Calculated properties

Q: What does r2SCAN+rVV10 give for LaN(100) deposited on rhombohedral LaAlO3(01-12)?
A: The shortest interatomic distance across the interface is 2.30 Å.

Q: What does r2SCAN+rVV10 give for MnSb(10-10) deposited on GeS(001)?
A: The shortest interatomic distance across the interface is 2.49 Å and the interface dipole Δ is -0.0608 eV.

Q: What does r2SCAN+rVV10 give for Im-3m Nb(111) on R-3m RbYS2(0001)?
A: The shortest interatomic distance across the interface is 3.71 Å and the interface dipole Δ is 2.06 eV.

Q: What does r2SCAN+rVV10 give for Fm-3m Rh(100) on P21/c HfO2(10-1)?
A: The shortest interatomic distance across the interface is 2.02 Å and the interface dipole Δ is 0.724 eV.

Q: What does r2SCAN+rVV10 give for β-MoTe2(001) deposited on Li2Te(110), coincidence cell 2?
A: The shortest interatomic distance across the interface is 3.08 Å and the interface dipole Δ is 0.166 eV.

Q: What does r2SCAN+rVV10 give for P63/mmc La(0001) on R-3c Al2O3(0001)?
A: The shortest interatomic distance across the interface is 2.52 Å and the interface dipole Δ is 0.486 eV.

Q: What does r2SCAN+rVV10 give for Pnma Pt2Ge3(100) on P42/nmc ZrO2(101)?
A: The shortest interatomic distance across the interface is 1.97 Å and the interface dipole Δ is 0.193 eV.

Task: estimate the r2SCAN+rVV10 result for Zn(0001) deposited on SrSb2O6(11-20).
Answer: shortest interatomic distance across the interface 1.92 Å and interface dipole Δ -0.497 eV

Task: estimate the r2SCAN+rVV10 result for Al(100) deposited on trigonal La2O3(0001), coincidence cell 2.
Answer: shortest interatomic distance across the interface 1.80 Å and interface dipole Δ 1.78 eV

Q: What does r2SCAN+rVV10 give for hexagonal BN(0001) deposited on cubic C(110), coincidence cell 3?
A: The shortest interatomic distance across the interface is 3.31 Å.

Q: What does r2SCAN+rVV10 give for Pt(110) deposited on SrMoO4(001), coincidence cell 2?
A: The shortest interatomic distance across the interface is 2.08 Å and the interface dipole Δ is 1.13 eV.

Task: estimate the r2SCAN+rVV10 result for Pm-3m PbTiO3(100) on R-3c LaAlO3(01-12).
Answer: shortest interatomic distance across the interface 1.77 Å

Task: estimate the r2SCAN+rVV10 result for Fm-3m Cu(111) on P63/mmc BN(0001), fit 2.
Answer: shortest interatomic distance across the interface 3.22 Å and interface dipole Δ 0.903 eV

Task: estimate the r2SCAN+rVV10 result for TiN(100) deposited on MgO(100).
Answer: shortest interatomic distance across the interface 2.14 Å and interface dipole Δ 1.14 eV

Task: estimate the r2SCAN+rVV10 result for ZrPtGe(001) deposited on NaCl(100), coincidence cell 2.
Answer: shortest interatomic distance across the interface 2.66 Å and interface dipole Δ 1.40 eV

Q: What does r2SCAN+rVV10 give for Pm-3m NbIr3(100) on Pnma CaZrO3(010)?
A: The shortest interatomic distance across the interface is 2.02 Å and the interface dipole Δ is 1.52 eV.

Q: What does r2SCAN+rVV10 give for Ba2Nb5O9(001) deposited on BeTe(100), coincidence cell 2?
A: The shortest interatomic distance across the interface is 1.51 Å and the interface dipole Δ is -1.95 eV.

Task: estimate the r2SCAN+rVV10 result for P6/mmm YCu5(10-10) on P63mc AlN(10-10), fit 2.
Answer: shortest interatomic distance across the interface 2.24 Å and interface dipole Δ -0.473 eV

Task: estimate the r2SCAN+rVV10 result for PtSe2(0001) deposited on MgBr2(0001).
Answer: shortest interatomic distance across the interface 3.79 Å and interface dipole Δ 0.273 eV

Q: What does r2SCAN+rVV10 give for Pm-3m TbHg(100) on P63mc InN(11-20), fit 2?
A: The shortest interatomic distance across the interface is 2.22 Å and the interface dipole Δ is -1.14 eV.

Q: What does r2SCAN+rVV10 give for P63/mmc WB2(0001) on F-43m ZnS(110)?
A: The shortest interatomic distance across the interface is 2.43 Å and the interface dipole Δ is 0.727 eV.

Q: What does r2SCAN+rVV10 give for LiF(100) deposited on Si(100), coincidence cell 3?
A: The shortest interatomic distance across the interface is 1.73 Å and the interface dipole Δ is -1.71 eV.

Task: estimate the r2SCAN+rVV10 result for Ni3N(0001) deposited on CdO(100).
Answer: shortest interatomic distance across the interface 1.99 Å and interface dipole Δ 1.51 eV

Task: estimate the r2SCAN+rVV10 result for hexagonal Co(10-10) deposited on SnSe(100) (Pnma).
Answer: shortest interatomic distance across the interface 2.43 Å and interface dipole Δ 1.22 eV